Calculated properties

The (101) surface of Co2Al3 (I4/mmm) (8.6 Å film) was studied in PBEsol, where its γ_surf equals 2.58 J m-2.
the Ca2RhZn3 (10-10) surface (#194) (13.8 Å film) was studied in LDA (remark: doubtful: it includes the strain energy of another functional's geometry), where its γ_surf equals 1.27 J m-2.
the LaNiAs2 (100) surface (#129) (4.0 Å film) was studied in PBEsol, where its γ_surf equals 0.93 J m-2.
The (010) surface of KHO (P21/c) (7.9 Å film) was studied in HSEsol (remark: doubtful: it includes the strain energy of another functional's geometry), where its γ_surf equals 0.39 J m-2.
The (11-20) surface of Ge5Si4C (R3m) (5.7 Å film) was studied in LDA (remark: doubtful: it includes the strain energy of another functional's geometry), where its γ_surf equals 0.92 J m-2.
Within TM, the InGa2AlO6 (11-20) surface (#148) (5.2 Å film) (remark: doubtful: it includes the strain energy of another functional's geometry) is found to have a γ_surf of 1.40 J m-2.
The (10-10) surface of MnAl6Si2 (P-62m) (5.9 Å film) was studied in BEEF-vdW (remark: doubtful: it includes the strain energy of another functional's geometry), where its γ_surf equals 1.05 J m-2.
Within TM, the ZrCd3 (111) surface (#221) (12.5 Å film) (remark: doubtful: it includes the strain energy of another functional's geometry) is found to have a γ_surf of 1.41 J m-2.
Within PET-MAD-S 1.6 (machine-learned potential), the Cs2Po5 (001) surface (#12) (5.3 Å film) is found to have a γ_surf of 0.18 J m-2.
Within PBEsol+SOC, the Mn5Co (10-10) surface (#189) (3.7 Å film) (remark: doubtful) is found to have a γ_surf of 3.49 J m-2.
the Co3PdNi6 (010) surface (#11) (3.5 Å film) was studied in HISS (remark: doubtful: it includes the strain energy of another functional's geometry), where its γ_surf equals 1.36 J m-2.
Within HSEsol, the Ti2RuCoSi2 (100) surface (#31) (5.7 Å film) (remark: doubtful: it includes the strain energy of another functional's geometry) is found to have a γ_surf of 2.75 J m-2.
the CsInBr3 (10-10) surface (#148) (7.0 Å film) was studied in MACE-MPA-0 (machine-learned potential), where its γ_surf equals 0.11 J m-2.
the CsHO (110) surface (#62) (9.2 Å film) was studied in r2SCAN, where its γ_surf equals 0.18 J m-2.
the MAX-phase Mo2GaC (10-10) surface (10.5 Å film) was studied in HSE06 (remark: doubtful: it includes the strain energy of another functional's geometry), where its γ_surf equals 2.85 J m-2.
Within HSE06, the BaScAuS3 (110) surface (#63) (11.3 Å film) (remark: doubtful: it includes the strain energy of another functional's geometry) is found to have a γ_surf of 0.38 J m-2.